Computed values

Hf$_3$VO$_8$ (Cm, no. 8) by PET-OMat-S+D3(BJ) (machine-learned potential) → bulk modulus K 158 GPa
ScMn2S3 (Immm) by PET-OMat-S (machine-learned potential) → bulk modulus K 82 GPa
Bi3SbSe2Te4 (Pm) by MACE-MPA-0+D3(BJ) (machine-learned potential) → bulk modulus K 36 GPa
Cu$_3$TaSeS$_3$ (R3m, no. 160) by PET-OMat-S (machine-learned potential) → bulk modulus K 37 GPa
ZrTa$_4$C$_5$ (C2/m, no. 12) by PET-MAD-S 1.6 (machine-learned potential) → bulk modulus K 249 GPa
ordered Zr$_{0.5}$Ti$_{0.5}$Pb (Pmma, no. 51) by PET-MAD-S 1.6 (machine-learned potential) (remark: doubtful) → bulk modulus K 83 GPa
Cd$_6$Se$_2$STe$_3$ (P31m, no. 157) by PET-OMat-S (machine-learned potential) → bulk modulus K 40 GPa
Ag2ZnSnO4 (C2/m) by MACE-MPA-0 (machine-learned potential) → bulk modulus K 106 GPa
Li$_3$Ga$_2$AlO$_6$ (C2/m, no. 12) by MACE-MPA-0 (machine-learned potential) → bulk modulus K 138 GPa
NbCr2Ga (Ama2) by PET-OMat-S (machine-learned potential) → bulk modulus K 148 GPa
K$_2$SeS$_2$ (Cmc2$_1$, no. 36) by PET-MAD-S 1.6 (machine-learned potential) → bulk modulus K 19 GPa
K2Mg2SbAs (Imma) by SevenNet-l3i5 (machine-learned potential) → bulk modulus K 23 GPa
TiPtSe$_4$ (P$\bar{3}$m1, no. 164) by optB88-vdW → bulk modulus K 41 GPa
Li4BaN2 (I41/amd) by PET-OMat-S (machine-learned potential) → bulk modulus K 52 GPa
PdNiGe (Amm2) by MACE-MPA-0 (machine-learned potential) → bulk modulus K 152 GPa
Zr$_3$Te$_2$S (R32, no. 155) by r2SCAN meta-GGA → bulk modulus K 109 GPa
anatase-type zirconia by DFT (PBE) → bulk modulus K 173 GPa [expt.: ZrO2 (ZrO2 type, 7-coordinated, P21/c): bulk modulus 210 GPa]
In$_2$AlGaSe$_2$Te$_2$ (Pm, no. 6) by PET-OMat-S+D3(BJ) (machine-learned potential) → bulk modulus K 28 GPa
cubic strontium hafnate (Pm$\bar{3}$m, no. 221) by DFT (PBEsol) → bulk modulus K 176 GPa
rock-salt lithium chloride by DFT-LDA → bulk modulus K 43 GPa [expt.: bulk modulus 32.4 GPa]
TaRuN (P4/nmm, no. 129) by PET-MAD-S 1.6 (machine-learned potential) → bulk modulus K 264 GPa
PdPtGe$_2$ (Pmn2$_1$, no. 31) by SevenNet-0 (machine-learned potential) → bulk modulus K 122 GPa
Bi2Sb2Se3Te3 (Pm) by MACE-MPA-0+D3(BJ) (machine-learned potential) → bulk modulus K 31 GPa
ordered Sn$_{0.25}$Ge$_{0.375}$Si$_{0.375}$ (P3m1, no. 156) by GFN1-xTB (tight binding) → bulk modulus K 68 GPa
HgMg4ZnS4Se2 (Cm) by PET-OMAD-S (machine-learned potential) → bulk modulus K 55 GPa
CdAsSe$_3$ (R$\bar{3}$, no. 148) by optB88-vdW → bulk modulus K 33 GPa
Al$_4$AsP$_3$O$_{16}$ (I$\bar{4}$, no. 82) by MACE-MPA-0+D3(BJ) (machine-learned potential) → bulk modulus K 19 GPa
CuAu-ordered silver indium selenide by DFT (PBE) → bulk modulus K 45 GPa [expt.: AgInSe2 (chalcopyrite, I-42d): bulk modulus 42 GPa]
B3 zinc oxide by DFT-LDA → bulk modulus K 161 GPa [expt.: ZnO (zincite, P63mc): bulk modulus 139.4 GPa (polycrystal, 298 K, adiabatic, 99% dense, ultrasonic interferometry)]
Hf$_2$PS$_2$Cl (Pm, no. 6) by SevenNet-l3i5+D3(BJ) (machine-learned potential) → bulk modulus K 37 GPa
Ti3Co3GeSi2 (P-62m) by MACE-MPA-0 (machine-learned potential) → bulk modulus K 182 GPa
ordered InSe$_{0.5}$S$_{0.5}$ (Pmn2$_1$, no. 31) by DFT (PBEsol) → bulk modulus K 33 GPa